Simulation summary

Fm-3m PbS(100) on Ia-3 Dy2O3(110) was studied in r²SCAN+rVV10 with HSE06 band edges (remark: 4f levels left out), where its band offset VBM(PbS) − VBM(Dy2O3) equals 2.66 eV and its band offset CBM(PbS) − CBM(Dy2O3) equals -2.39 eV. Within r²SCAN+rVV10, a Fm-3m platinum(111)/P4/mmm titanium aluminide (101) stack is found to have an ideal work of separation of 5.95 J/m2, a shortest film–substrate distance of 2.58 Å and a CPD of 1.40 eV. Within HSE06 + spin-orbit coupling, In0.625Al0.1875Ga0.1875As/InP on InP(001) is found to have a band offset CBM(InP) − CBM(In0.625Al0.1875Ga0.1875As) of 0.169 eV, a band offset VBM(In0.625Al0.1875Ga0.1875As) − VBM(InP) of 0.359 eV, a calculated Eg(In0.625Al0.1875Ga0.1875As) of 0.856 eV and a calculated Eg(InP) of 1.38 eV. Within PBEsol, Sc6CN2 (P-31m) is found to have a theoretical density of 3.51 g/cc, an energy relative to the most stable decomposition products of 43 meV per atom and a total DOS at the Fermi energy of 1.08 per eV per atom. a tungsten(110)/Ti-terminated titanium silicon carbide (0001) (312 MAX type) stack was studied in r²SCAN+rVV10, where its ideal work of separation equals 5.16 J/m2, its adhesion energy Wad (capped at twice the metal's surface energy) equals 5.16 J/m2, its contact angle equals 71.5 ° and its vertical distance across the interface equals 2.45 Å. Within r²SCAN+rVV10, an I-4 Zr3Te(110)/F-43m boron arsenide (110) stack (remark: this method failed a lab check: work of separation) is found to have an ideal work of separation of 3.61 J/m2. Within a learned potential, on a structure that the potential relaxed and DFT didn't, the Ti-Pt-Be compound Ti2PtBe (Fm-3m) is found to have a V_MLIP (MLIP-relaxed geometry, not DFT-relaxed) of 14.54 Å^3/atom, a MLIP formation energy (MLIP-relaxed structure, no DFT relaxation) of -0.377 eV atom⁻¹ and a ΔE_MLIP vs. competing phases (MLIP-relaxed, not DFT-relaxed) of 270 meV per atom. Within r²SCAN+rVV10, a P63/mmc boron nitride (0001)/I-4m2 KGa3(110) stack is found to have an ideal work of separation of 0.258 J/m2, a shortest film–substrate distance of 2.99 Å and an interfacial dipole of -0.0649 eV. Fm-3m niobium carbide (100) deposited on F-43m boron arsenide (100) was studied in r²SCAN+rVV10 with HSE06 band edges (remark: this method failed a lab check: a barrier's change between two metals on one substrate), where its n-SBH equals 1.47 eV and its p-SBH equals 0.281 eV. the In0.3125Ga0.6875As0.4375P0.5625–In0.4375Al0.375Ga0.1875P heterointerface on a (001) GaAs substrate was studied in HSE06 + spin-orbit coupling, where its band offset CBM(In0.4375Al0.375Ga0.1875P) − CBM(In0.3125Ga0.6875As0.4375P0.5625) equals 0.136 eV, its band offset VBM(In0.3125Ga0.6875As0.4375P0.5625) − VBM(In0.4375Al0.375Ga0.1875P) equals 0.474 eV, its calculated Eg(In0.3125Ga0.6875As0.4375P0.5625) equals 1.54 eV and its calculated Eg(In0.4375Al0.375Ga0.1875P) equals 2.15 eV. Within r²SCAN+rVV10, a P63/mmc niobium gallium carbide (0001)/P63mc aluminum nitride (0001)A stack is found to have a shortest film–substrate distance of 2.07 Å and an interfacial dipole of -0.278 eV. Within r²SCAN+rVV10 with HSE06 band edges, a P42/mnm magnesium fluoride (100)/R-3c alumina(01-12) stack is found to have a band offset VBM(MgF2) − VBM(Al2O3) of -2.38 eV and a band offset CBM(MgF2) − CBM(Al2O3) of -0.940 eV. Within r²SCAN+rVV10, yttrium titanium copper oxide (Y2Ti2Cu2O) (I4/mmm) (partner: Mg(0001), face: (1 0 0)) is found to have a r2SCAN+rVV10 work of adhesion Wad with Mg(0001) of 1.96 J/m2, a wetting ratio with the magnesium (0001) surface calculated using r2SCAN with the rVV10 van der Waals correction of 1.38 and a γ_int with Mg(0001) (r²SCAN+rVV10) of 0.69 J/m2. Fm-3m SrO(100) on Pbcn BiVO4(010) was studied in r²SCAN+rVV10, where its ideal work of separation equals 0.657 J/m2, its shortest film–substrate distance equals 2.62 Å and its interfacial dipole equals -0.953 eV. Within r²SCAN+rVV10, the Pt-In compound Pt3In2 (P63/mmc) (partner: Al(111)) is found to have a r2SCAN+rVV10 work of adhesion Wad with Al(111) of 3.23 J/m2, a wetting ratio with the aluminum (111) surface calculated using r2SCAN with the rVV10 van der Waals correction of 1.47 and a γ_int with Al(111) (r²SCAN+rVV10) of -0.77 J/m2. Within r²SCAN+rVV10, a Fm-3m barium sulfide (100)/I23 bismuth silicon oxide (100) stack is found to have an ideal work of separation of 0.735 J/m2, a shortest film–substrate distance of 2.47 Å and an interfacial dipole of -0.860 eV.